Simulation summary

- monoclinic TaMoSe4 (C2/m), free-standing 2D crystal, 1-layer-thick film: r2SCAN electron work function 5.5 eV
- B20 nickel monosilicide (P213), (110) face, 9.5-Å-thick slab: RPBE (remark: doubtful: it includes the strain energy of another functional's geometry) γ_surf 0.9 J m-2
- orthorhombic boron nitride (Fmm2), free-standing 2D crystal, N = 5 layers: rev-vdW-DF2 ionization potential (IP) 6.0 eV
- orthorhombic Ag2CuSn (Pmn21), (100) face, 9.2-Å-thick slab: vdW-DF DOS near E_F (about ±0.2 eV) 0.232 states/eV per atom
- TaCrN2 (P-6): SevenNet-0 (machine-learned potential) Voigt–Reuss–Hill shear modulus 38.98 GPa, Young's modulus E in the Hill approximation 109.2 GPa, stiffness matrix element C11 250.8 GPa, stiffness matrix element C12 193.5 GPa, stiffness matrix element C13 95.42 GPa, stiffness matrix element C33 387.6 GPa
- Ba2CaB2O6 (C2/m), (100) surface, 4.2 Å film: PBEsol electron affinity (EA) 1.4 eV
- MoAg (P21/m), (010) surface, 10.2 Å film: PBE (remark: doubtful: it includes the strain energy of another functional's geometry) γ_surf 1.7 J m-2
- trigonal TaNbAsP (P3m1): PBE (remark: doubtful) Fermi velocity averaged over the Fermi surface 2.921 10⁵ m/s
- L12 Pt3Zn (Pm-3m), (111) face, 8.9-Å-thick slab: optB88-vdW (remark: doubtful: it includes the strain energy of another functional's geometry) γ_surf 1.7 J m-2
- KInS2 (R-3m), (11-20) surface, 7.9 Å film: r2SCAN electron affinity (EA) 2.5 eV
- monoclinic HgP4 (P21/c), (010) face, 7.8-Å-thick slab: r2SCAN electron affinity (EA) 4.5 eV
- tetragonal CrTiHfN3 (I4mm), (110) face, 6.5-Å-thick slab: LDA DOS near E_F (about ±0.2 eV) 0.284 states/eV per atom, spin polarisation in the vicinity of the Fermi level 1.55 %, largest local magnetic moment (spin contribution) 2.705 μ_B